BaLaCrTiO₆ in Pmma by HSE06 → calculated lowest direct bandgap 2.49 eV
CaNpCl₆ in C2/m by r²SCAN+rVV10 → m*e (∥ layers) 7.2 m_e, electron DOS mass mde 14 m_e, effective density of states at the conduction band edge at 300 K 1.3e+21 cm⁻³, CB1–CB2 separation within the CBM spin channel 0.00 eV, effective hole mass for density of states calculations 24 m_e, effective valence band density of states (300 K) 2.9e+21 cm⁻³
Ni₆SnTe₂ in I4mm by r²SCAN → Ni 3d orbital occupancy per atom 8.9, centroid of the occupied Ni 3d PDOS (EF = 0) -1.91 eV, Sn 5s orbital occupancy per atom 1.4, centroid of the occupied Sn 5s PDOS (EF = 0) -8.88 eV, Sn 5p orbital occupancy per atom 3.1, centroid of the occupied Sn 5p PDOS (EF = 0) -4.53 eV
NaIrF₆ in C2/m by r²SCAN → abs(m_spin) on Ir (SOC) 0.77 μ_B
Ba₂MgRh₄Sn₃ in P4̄m2 by r²SCAN → DOS at EF with SOC 0.46 per eV per atom
NdZnB₅O₁₀ in P2₁/c by r²SCAN → average Bader volume per Nd atom 15.6 Å^3, average Bader volume per Zn atom 9.4 Å^3, average Bader volume per B atom 1.3 Å^3, average Bader volume per O atom 12.5 Å^3
SrSiF in R3̄m by r²SCAN → electron effective mass in the ab plane 0.23 m_e, effective mass of electrons along the crystallographic c axis 2.6 m_e
K3CuCd2F9 in C2/m by r²SCAN+U → maximum integrated spin magnetization within an atomic sphere 0.81 μ_B